According to PBEsol on HSE06 geometries, the $\mathrm{Ca_{Hf}}$-$\mathrm{Ta_{Hf}}$ associate in baddeleyite-type HfO$_2$ (charge 0, spin 1/2, about C1 symmetry, nucleus: Hf with 7 O at 2.02 to 2.36 Å, 2.04 Å from the atom with the most spin) (remark: this charge is never the stable one; the isotropic part lacks core polarization) has an isotropic ¹⁷⁷Hf hyperfine coupling a of -17.9 MHz and an axial ¹⁷⁷Hf hyperfine coupling b (A∥ = a + 2b) of -0.92 MHz.